Computed values

Calculations on one N2 molecule in phosphorus-doped oxide (PSG) with 1 P per 8 Si (Si₃₂P₄O₇₄ cell) (bottleneck of one cell, ring = 8 Si + 2 P + 10 O, d(bottleneck center–nearest atom) = 2.22 Å in the unperturbed host, guest–host d_min = 2.73 Å for N···O) with r2SCAN on r2SCAN+rVV10 geometries (remark: not checked against measurements; the glass is a bond-switching model) yield a barrier to permeation (highest point of the easiest path through the glass, relative to the free gas) of 1.05 eV and a barrier to diffusion (highest point of the easiest path through the glass, relative to the lowest site) of 1.03 eV.

Calculations on a pair of neutral Zr and Ba atoms in vacuum (zero of energy at infinitely separated atoms, lowest electronic state obtained) with scalar-relativistic r2SCAN (remark: not checked against measurements) yield an interaction energy (0.35 Å apart) of 8507.2 eV, an interaction energy (0.4 Å apart) of 5843.8 eV, an interaction energy (0.45 Å apart) of 4200.6 eV, an interaction energy (0.5 Å apart) of 3120.7 eV, an interaction energy (0.6 Å apart) of 1792.7 eV and an interaction energy (0.7 Å apart) of 1044.8 eV.

With ωB97M-V//ωB97X-D3(BJ), we obtain for the gas-phase dissociative ionization e⁻ + SbH2(vinyl) → SbH2 + C2H3⁺ + 2 e⁻ (remark: not checked against measurements) a thermochemical threshold energy at 0 K of 11.18 eV.

Calculations on bis(tert-butylimido)bis(dimethylamido)molybdenum adsorbed on a full inhibitor layer of trimethoxy(propyl)silane (bound by Si(nPr)(OMe)3 + H* → SiC5H13O2* + CH4O; 2.8 per nm²) on amorphous SiO2 with 4.1 OH per nm² (1.45 nm² cell, gas at 10 Pa) with transition-state theory on ωB97M-V//r2SCAN+rVV10 (remark: not checked against measurements; one patch of a glass that a learned potential made; the slab has a lower form; with estimated vibrations) yield a log10 of the equilibrium fractional coverage by the intact molecule, ignoring reactions (250 °C) of -7.5.

Calculations on the Alᵢ defect in Al₃Ni₅ [Cmmm] (a < b setting) with r²SCAN (remark: not checked against measurements; its lowest form is Al on Ni's site plus Ni interstitial; a lower path may exist) yield a migration volume (along b) of 1.7 Å³, a Vineyard attempt frequency (along b) of 100 THz and a magnitude of the saddle's imaginary frequency (along b) of 1.3 THz.

Calculations on the second intermediate in the aqueous cleavage of the Si-O bond of Si(OH)2F-OSiH3 (a cluster model of SiO2) by HF with H3O⁺ (3 further explicit waters, etchant at 1 mol/L, its parts already together, associative path; at this point: adduct) with ωB97M-V/SMD//B3LYP-D4 yield a Si-O Wiberg bond order (bond to the leaving group) of 0.40, an intrinsic atomic orbital charge on the central Si of 1.99 e and an intrinsic atomic orbital charge on the leaving O of -0.85 e.

Calculations on SnS-structured monolayer SnSe (initially polar structure relaxed at +2% zigzag strain and fixed armchair cell length) with r2SCAN+rVV10 (remark: not checked against measurements) yield a 2D stress along the armchair axis (positive if tensile) of 0.37 N/m and a 2D stress along the zigzag axis (positive if tensile) of 0.78 N/m.

Calculations on the reaction MoO2Cl2* → MoOCl2* + O* on Mo(110) precovered with 7.1 NH per nm² (1.12 nm² cell) with harmonic transition-state theory on r2SCAN+rVV10//rev-vdW-DF2 (remark: the same calculation in rev-vdW-DF2 missed its lab check on clean surfaces' barriers; the layer has a lower arrangement that the search missed; the layer rearranges into a higher form than its reference, and a lower one may exist; the search may have missed a lower arrangement of the layer; may be too fast, as any rise to the separated fragments isn't counted) yield a log10 of the reaction probability per collision from the gas (300 °C, if the layer doesn't block it) of 0.0.

With LAK on r2SCAN geometries, we obtain for an In atom (bonded to 4 O; 2.70 Å from the defect) at interstitial H (charge -1; as a hydroxyl; nearest metals Zn at 2.3 Å, Zn at 2.4 Å, In at 2.7 Å, In at 2.7 Å and In at 3.1 Å) in amorphous In-Ga-Zn oxide (In:Ga:Zn = 5:1:6) (remark: such values missed their lab check, which had only other elements; a learned potential made the glass; metals trap two of the electrons, and in HSE06 such forms are almost never as stable as charge +1; includes a lasting rearrangement of the glass; the sign means little, as η is near 1) a quadrupole coupling C_Q of ¹¹⁵In of 280 MHz.

Calculations on the gas-phase dissociative ionization e⁻ + Hf(NEt2)2 → Hf(NEt2)⁺ + NEt2 + 2 e⁻ with PBE0-D3(BJ)//ωB97X-D3(BJ) (remark: not checked against measurements) yield a thermochemical threshold energy at 0 K of 9.35 eV.

Calculations on an O atom (bonded to 2 Ga; 3.18 Å from the defect) at an O vacancy holding two H (charge 0; as two H on metals; the missing O was bonded to 3 Ga; nearest metals Ga at 1.6 Å, Ga at 2.0 Å, Ga at 2.1 Å, Ga at 3.5 Å and Ga at 3.5 Å) in amorphous Ga-Zn-O with Ga:Zn = 5:1 with LAK on r2SCAN geometries (remark: such values missed their lab check; a learned potential made the glass; the sign means little, as η is near 1) yield a quadrupole coupling C_Q of ¹⁷O of -4.54 MHz.

Calculations on AlN in the sodium chloride structure with Ca occupying 18.8% of the cation positions and 6.25% of the N positions left vacant to balance the charge (fully relaxed Al₃₉Ca₉N₄₅ supercell, one special quasi-random structure) with HSE06 on r2SCAN+rVV10 geometries (remark: the same calculation in r2SCAN+rVV10 missed its lab check) yield an energy relative to the wurtzite phase of 265.4 meV per formula unit.